Calculated properties

Al₃IrMg₂ (R3̄m), Ir-site Mn, on 1 of 8 sublattice sites by LDA → average DOS within approximately ±0.4 eV of the Fermi level 0.389 states/eV per atom, spin polarisation near the Fermi level -3.06 %, total spin magnetic moment of the cell 1.969 μB, maximum site-projected spin moment 2.043 μB